Computed values

| formula | symmetry | system | functional | result |
|---|---|---|---|---|
| CoTiSi | P4/nmm | 10 GPa | r²SCAN | lowest q = 0 optical phonon frequency ν<sub>opt</sub> (minus sign if imaginary) 181.9 cm⁻¹ |
| CdZr<sub>2</sub>C | P6<sub>3</sub>/mmc | - | PBEsol | lowest q = 0 optical phonon frequency ν<sub>opt</sub> (minus sign if imaginary) 28.45 cm⁻¹; phonon-limited in-plane resistivity ρ<sub>ab</sub> at 300 K 28.57 uOhm cm; phonon contribution to the c-axis resistivity at 300 K 144.2 uOhm cm; λ 0.570; electron mean free path at 300 K 4.388 nm |
| SnNi<sub>3</sub> | P6<sub>3</sub>/mmc | biaxially strained by +1.6% in the (0001) plane, cell otherwise fixed | HSE06 | lowest q = 0 optical phonon frequency ν<sub>opt</sub> (minus sign if imaginary) 93.70 cm⁻¹ |
| Zn<sub>2</sub>PBr | I-42d | uniaxial [001] strain of -1.5% | PBEsol | lowest q = 0 optical phonon frequency ν<sub>opt</sub> (minus sign if imaginary) 46.34 cm⁻¹; direction-averaged optical dielectric constant 6.722; polarization-averaged long-wavelength refractive index 2.593; extraordinary minus ordinary refractive index 0.026 |
| Sc<sub>4</sub>AsSb<sub>2</sub>Bi | P2/m | - | HSE06 | lowest q = 0 optical phonon frequency ν<sub>opt</sub> (minus sign if imaginary) 69.92 cm⁻¹ |
| L12 Co<sub>3</sub>Ta | - | under biaxial strain of +1.6% in the (111) plane | PET-MAD-S 1.6 (machine-learned potential) | lowest q = 0 optical phonon frequency ν<sub>opt</sub> (minus sign if imaginary) 166.6 cm⁻¹ |
| Ni<sub>2</sub>ZrP<sub>2</sub> | I4/mmm | under biaxial strain of +0.5% in the (100) plane | CHGNet 0.3.0 (machine-learned potential) | lowest q = 0 optical phonon frequency ν<sub>opt</sub> (minus sign if imaginary) 48.81 cm⁻¹ |
| Cd3Zn2Se2Te3 | Imm2 | -1% biaxial strain in the (010) plane | PET-OMat-S (machine-learned potential) | lowest q = 0 optical phonon frequency ν<sub>opt</sub> (minus sign if imaginary) 30.15 cm⁻¹ |